- Si(100)-(2×1):H with one H per dimer atom, reaction Si-H* + Hf(MeCp)2Me(OMe) → Si-Hf(MeCp)2Me* + MeOH (Hf(MeCp)2Me(OMe) = methoxo(methyl)bis(methylcyclopentadienyl)hafnium), 1.18 nm² periodic slab model: r2SCAN+rVV10 (remark: the saddle may be that of another motion) dTS(H–O) of the bond formed in the reaction 1.03 Å, dTS(Hf–Si) of the bond formed in the reaction 3.73 Å, dTS(Si–H) of the bond cleaved in the reaction 2.11 Å, minimum possible magnitude of the transition state's imaginary frequency 30 cm^-1
- rhodium, substitutional gallium (GaRh): r2SCAN meta-GGA (remark: the same calculation in PBEsol missed its lab check) diagonal component of the isotropic elastic dipole tensor, P11 = P22 = P33 (positive for lattice expansion) 0.4 eV
- nickel monoaluminide in Pm-3m, cubic, unsupported (110) film with a thickness of 3.04 nm, made, 15 layers of atoms, upper face decorated with ordered fluorine adatoms (8.6 nm⁻²), J ∥ [1-10], T = 300 K: r2SCAN meta-GGA (remark: not checked against measurements) ballistic conductance divided by width (Gb/W) 32.8 G₀/nm, Sharvin conductance per unit cross section GSh/A 0.836 ×10¹⁵ S/m², specific ballistic conductance (G/A) divided by its bulk value 0.814, (σ/τ)/(σ/τ)_bulk at equal constant τ 0.676, ballistic conductance relative to the clean film along the same crystal direction 0.935
- amorphous In-Zn oxide (In:Zn = 1:3), O atom (bonded to 2 In and 2 Zn; 2.71 Å from the defect) at an O vacancy holding one H (charge -1; as H on metal; the missing O was bonded to 1 In and 3 Zn; nearest metals Zn at 1.5 Å, Zn at 2.0 Å, Zn at 2.1 Å, In at 2.1 Å and In at 3.5 Å): r2SCAN meta-GGA (remark: such values missed their lab check; a learned potential made the glass; it may ionize in a larger cell; metals trap two of the electrons, and in HSE06 such forms are almost never as stable as charge +1) ¹⁷O QCC (C_Q) -1.53 MHz, electric-field-gradient (EFG) asymmetry η 0.19